parallel bilayer of InSe with its upper layer shifted 1/6 of the cell's long diagonal from AbbA AbbA stacking, under a vertical pressure of 2 GPa, sites lettered from the bottom, anions in capitals, AbbA BccB is at 1/3 by r²SCAN+rVV10 (remark: not checked against measurements) => energy (enthalpy) relative to AbbA BccB stacking 123.77 meV per unit cell, interlayer spacing d (between the facing atomic planes) 3.188 angstrom, potential step (top vacuum minus bottom vacuum) 1.4 mV